| Formula | System | Theory | Remark | Highest harmonic vibrational wavenumber of the guest in the rigid glass [1/cm] | 2nd highest harmonic frequency from the guest-only partial Hessian [1/cm] | Harmonic vibrational frequency of the guest's 3rd highest mode with the glass atoms frozen [1/cm] | 4th highest harmonic frequency of the guest (host atoms fixed) [1/cm] | 5th highest harmonic frequency of the guest (host atoms fixed) [1/cm] | 6th highest harmonic frequency of the guest (host atoms fixed) [1/cm] |
|---|---|---|---|---|---|---|---|---|---|
| amorphous SiO2 network | one Cl2 molecule, energetically preferred site in one glass model, centered 3.43 Å from the nearest atom of the unperturbed network, closest approach Cl–O at 2.90 Å, guest at rest | r²SCAN+rVV10 | a learned potential made the glass | 540 | 80 | 70 | 60 | 50 | 40 |